Computed values

surface-bound AlH(CH3)2 on aluminum-terminated RuAl(100) was studied in RPBE//rev-vdW-DF2 (remark: the same calculation in rev-vdW-DF2 missed its lab check), where its adsorption energy (negative if bound) equals -1.28 eV and its formation energy (against Al(s), CH4(g) and H2(g)) equals 0.54 eV.

The metal atom (of those within 4 Å) whose 1s level changes most at an O vacancy (charge +2) in amorphous multicomponent oxide with In, Ga and Zn cations in a mole ratio of 5:1:6 was studied in r2SCAN ΔSCF (remark: not checked against measurements; a learned potential made the glass; without the cell's charged background, about 0.2 eV higher per unit of positive charge; some sites aren't minima in HSE06; some sites include a lasting rearrangement of the glass), where its core-level In 3d binding-energy shift (relative to its element's mean in the defect-free film, mean over 8 sites where that is In) equals 0.32 eV, its core-level In 3d binding-energy shift (relative to its element's mean in the defect-free film, lowest of 8 sites where that is In) equals 0.02 eV, its core-level In 3d binding-energy shift (relative to its element's mean in the defect-free film, highest of 8 sites where that is In) equals 0.52 eV, its core-level In 3d binding-energy shift (relative to its element's mean in the defect-free film, mean over the 4 sites where it's bonded to 4 O) equals 0.37 eV and its core-level In 3d binding-energy shift (relative to its element's mean in the defect-free film, mean over the 3 sites where it's bonded to 5 O) equals 0.31 eV.

ethylene glycol adsorbed on α-cristobalite SiO2(101) with 4.9 single silanols per nm² (molecular adsorption, coverage 0.61 nm⁻²) was studied in r2SCAN+rVV10, where its deformation energy of the surface equals 0.40 eV, its deformation energy of the adsorbate equals 0.08 eV, its interaction energy of the deformed adsorbate and surface equals -1.55 eV and its nonlocal dispersion term of the adsorption energy equals -0.19 eV.

SiCl2F2 on Co/Si-terminated CoSi(100) was studied in r2SCAN+rVV10//rev-vdW-DF2 (remark: the same calculation in rev-vdW-DF2 missed its lab check; an adsorbed state has a lower form, perhaps behind a barrier; the slab's lower magnetic state isn't used), where its adsorption energy (negative if bound) equals -0.63 eV and its formation energy (against HF(g), SiH4(g), HCl(g) and H2(g)) equals -5.05 eV.

HNEt2 adsorbed on hydroxylated monoclinic HfO2(-111), with 2.3 terminal OH and 2.3 bridging OH per nm² (molecular adsorption, coverage 0.76 nm⁻²) was studied in rev-vdW-DF2//r2SCAN+rVV10 (remark: not checked against measurements), where its adsorption energy (negative if bound) equals -1.31 eV.

Ir(C2H4)Cp adsorbed on Ir(111) was studied in rev-vdW-DF2 (remark: this method missed its lab check), where its formation energy (against Ir(s), CH4(g) and H2(g)) equals 6.17 eV.

Within ωB97M(2)//PBE0-D3(BJ), the gas-phase reaction [GaMe2(OMe)]2 → 2 GaMe2(OMe) (remark: not checked against measurements) is found to have a dissociation enthalpy at 298 K of 187.1 kJ/mol.

The vacancy-phosphorus pair (Vac_O–P_Si) in hafnon (hafnium orthosilicate) (ground-state configuration in each charge state) was studied in DFT-HSE06 (remark: not checked against measurements), where its relaxation volume (charge -1, Fermi level at the valence band top) equals 1.6 Å³, its relaxation volume (charge -1, Fermi level at the conduction band bottom) equals -2.3 Å³, its slope of the formation energy with tensile biaxial strain in the (001) plane (charge -1, Fermi level at the valence band top) equals -5 meV/%, its slope of the formation energy with tensile strain under uniaxial stress along [100] (charge -1, Fermi level at the valence band top, minimum over orientations) equals -5 meV/% and its slope of the formation energy with tensile strain under uniaxial stress along [100] (charge -1, Fermi level at the valence band top, maximum over orientations) equals 1 meV/%.

the neutral hydrolysis of the Si-O bond in the silicon oxynitride cluster model Si(OSiH3)2(NH2)-OSiH3 in water (associative pathway in pure water, 3 extra explicit H2O) was studied in ωB97M-V/C-PCM//B3LYP-D4 (remark: this method missed its lab check; the change with temperature is unreliable), where its log10 of the Eyring rate per bond in s⁻¹ (80 °C, in pure water) equals -2.4 and its log10 of the Eyring rate per bond in s⁻¹ (160 °C, in pure water) equals -1.6.

the aqueous cleavage of the Si-N bond of Si(SiH3)2(NH2)-NHSiH3 (a cluster model of silicon-rich nitride) by acid hydrolysis with H3O⁺ (3 extra explicit H2O, [etchant] = 1 M, associative pathway) was studied in ωB97M-V/SMD//B3LYP-D4 (remark: this method missed its lab check), where its Gibbs energy of the reactant complex relative to the separated reactants (25 °C) equals -7.7 kJ/mol, its Gibbs energy of the first transition state relative to the separated reactants (Si-O forms and H transfer, 25 °C) equals 12.4 kJ/mol, its Gibbs energy of the first intermediate relative to the separated reactants (adduct, 25 °C) equals 10.6 kJ/mol, its Gibbs energy of the second transition state relative to the separated reactants (2 H transfers, 25 °C) equals 23.5 kJ/mol, its Gibbs energy of the second intermediate relative to the separated reactants (adduct, 25 °C) equals -27.3 kJ/mol and its Gibbs energy of the product complex relative to the separated reactants (25 °C) equals -17.8 kJ/mol.

A C atom (bonded to 2 H, C and Ru; one of 2 alike) of gaseous tricarbonyl(2,3-dimethylbutadiene)ruthenium (Ru(dmbd)(CO)3) (isolated gas-phase molecule) was studied in RPBE ΔSCF on r2SCAN+rVV10 geometries (remark: its lab check passed, but lacked some of these elements), where its core-level C 1s binding energy (from the vacuum level, calibrated to one measured line) equals 289.76 eV and its core-level C 1s binding-energy shift (relative to C bonded to 4 H in gaseous CH4) equals -1.08 eV.

The reaction SiMe3(NEt2) → C7H18NSi* + H* (by C-H scission; SiMe3(NEt2) = (diethylamino)trimethylsilane) on clean Ru(0001) surface (lateral cell area: 1.01 nm²) was studied in r2SCAN+rVV10 (remark: this method missed its lab check on barriers), where its activation barrier (from the adsorbed state) equals 0.35 eV and its transition-state energy (relative to the separated reactants) equals -1.00 eV.

Within harmonic transition-state theory on RPBE//rev-vdW-DF2, splitting of AlH(CH3)* into AlH* + CH3* on the mixed aluminum/nickel-terminated NiAl(110) surface is found to have a log10 of the forward rate constant in s⁻¹ (200 °C) of -1.1, a log10 of the forward rate constant in s⁻¹ (300 °C) of 1.2, a log10 of the forward rate constant in s⁻¹ (400 °C) of 2.8 and a log10 of the backward rate constant in s⁻¹ (300 °C, per site at unit coverages) of 11.5.

Within HSE06+D3(BJ)//r2SCAN+rVV10, a cluster of 4 Ni atoms on the bare (0001) surface of α-Al2O3 (most stable configuration found, no reaction with the surface) (remark: the same calculation in r2SCAN+rVV10 missed its lab check; the flat form isn't level) is found to have a binding energy per atom against isolated adatoms (positive if bound) of 0.78 eV, a binding energy per atom against free atoms (positive if bound) of 2.53 eV and an energy to split into adsorbed clusters of 2 and 2 atoms of 0.90 eV.

tricarbonyl(2,3-dimethylbutadiene)ruthenium adsorbed on bare Mo(110) (coverage 0.89 per nm², reacted: split into RuC8H10O2 (on Mo) and CO (on Mo), 1 Ru-C bond opened) was studied in r2SCAN+rVV10 (remark: this method missed its lab check; other products may be lower), where its reactive adsorption energy from the gas (negative if exothermic) equals -5.62 eV.

Within optB88-vdW//rev-vdW-DF2, the elementary step *SiH4 → *SiH3 + *H on the Ni/Si-terminated (010) facet of NiSi in the cell setting with b < a < c (remark: not checked against measurements; a pose with a barely broken bond is lower) is found to have a reaction energy (each species adsorbed separately) of -0.56 eV.

The reaction Si* + F* + SiCl4(g) → SiCl* + SiFCl3(g) at a top Si atom (originally bonded to 3 N and 1 F) on β-Si3N4(0001) with 6.0 F and 6.0 NH per nm² (1.50 nm² cell) was studied in RPBE//r2SCAN+rVV10 (remark: not checked against measurements), where its reaction energy of the ligand's uptake equals 0.24 eV.

The reaction CuCl* + pyridine(g) → CuCl(py)* (py = pyridine) at the added Cu atom (originally bonded to 3 Cu) on Cu(111) + adatom (lateral cell area of 1.37 nm²) was studied in rev-vdW-DF2//r2SCAN+rVV10 (remark: not checked against measurements), where its reaction energy of the ligand's uptake equals -1.35 eV.

Interstitial Mn in diamond cubic Si in Fd-3m (net spin 5 μB at charge +2 and 4 μB at charge +1) was studied in DFT-HSE06 (remark: such values missed their lab check), where its emission width at 0 K (hole capture at charge +1) equals 0.12 eV.

Within DFT-r2SCAN, Si on Zr's site next to interstitial F in monoclinic ZrO2 in P21/c (charge -1, atom: O with 1 Si at 1.60 Å and 2 Zr at 2.14 to 2.23 Å, 1.6 Å from the defect) is found to have a Bader charge of O (ground state) of -1.52 e and a change in the Bader charge of O (from the perfect crystal) of -0.22 e.

Within ωB97M-V/C-PCM//B3LYP-D4, Si-Ge bond breaking by H2F3⁻(aq) in SiGe modeled as a SiH2(GeH3)-GeH3 cluster (3 extra explicit H2O, [etchant] = 1 M, associative pathway) (remark: this method missed its lab check) is found to have a Gibbs energy of the reactant complex relative to the separated reactants (25 °C) of 41.0 kJ/mol, a Gibbs energy of the first transition state relative to the separated reactants (Si-F forms and 2 H transfers, 25 °C) of 77.0 kJ/mol, a Gibbs energy of the first intermediate relative to the separated reactants (adduct, 25 °C) of 62.4 kJ/mol, a Gibbs energy of the second intermediate relative to the separated reactants (with the bond broken and a new group on the center, 25 °C) of 85.8 kJ/mol, a Gibbs energy of the third transition state relative to the separated reactants (4 H transfers, 25 °C) of 93.2 kJ/mol and a Gibbs energy of the product complex relative to the separated reactants (25 °C) of -41.9 kJ/mol.

MgAg2In in Fm-3m (r2SCAN structure) was studied in DFT-HSE06 (remark: the lattice has imaginary phonons at 295 K in one or more functionals), where its product ρλ of resistivity and mean free path (constant mean free path) equals 12.2 ×10⁻¹⁶ Ω m².

Within DFT-r2SCAN, the O atom (of those within 4 Å) whose 1s level changes most at an O vacancy holding one H (charge -1; with two electrons trapped on metals) in am-InGaZnO4 (remark: such values missed their lab check; a learned potential made the glass; some sites may ionize in a larger cell; some sites aren't minima in HSE06; some sites include a lasting rearrangement of the glass; most sites are probably less stable than at charge +1) is found to have a size of the quadrupole coupling C_Q of ¹⁷O (mean over 47 sites) of 3.89 MHz, a size of the quadrupole coupling C_Q of ¹⁷O (lowest of 47 sites) of 1.70 MHz, a size of the quadrupole coupling C_Q of ¹⁷O (highest of 47 sites) of 6.32 MHz, a scatter (1σ) of the size of the quadrupole coupling C_Q of ¹⁷O (over 47 sites) of 1.17 MHz, a size of the quadrupole coupling C_Q of ¹⁷O (mean over the 4 sites where it's bonded to 2 Ga and 1 Zn) of 4.75 MHz and a size of the quadrupole coupling C_Q of ¹⁷O (mean over the 4 sites where it's bonded to 1 Ga and 2 Zn) of 3.99 MHz.

(CH3)3CN-covered Si-terminated Mo3Si(110) (simulation cell of 2.03 nm² in the surface plane) was studied in rev-vdW-DF2 (remark: not checked against measurements), where its mean formation energy per adsorbate (0.5 per nm², against CH4(g), NH3(g) and H2(g)) equals 1.79 eV, its mean formation energy per adsorbate (1.0 per nm², against CH4(g), NH3(g) and H2(g)) equals 1.78 eV, its mean formation energy per adsorbate (1.5 per nm², against CH4(g), NH3(g) and H2(g)) equals 1.77 eV, its mean formation energy per adsorbate (2.0 per nm², against CH4(g), NH3(g) and H2(g)) equals 1.79 eV, its mean formation energy per adsorbate (2.5 per nm², against CH4(g), NH3(g) and H2(g)) equals 1.90 eV and its mean formation energy per adsorbate (3.0 per nm², against CH4(g), NH3(g) and H2(g)) equals 1.99 eV.